DFT (PBEsol) predicts that trigonal Ag2ClI (space group P3m1, No. 156) has a directionally averaged hole effective mass (harmonic mean) of 0.468 m₀.

DFT (PBEsol) gives orthorhombic GeSiO4 (space group Cmmm, No. 65) ((001) in-plane biaxial strain of +1%) (remark: without LO-TO splitting) a highest optical phonon frequency at Γ of 852 1/cm.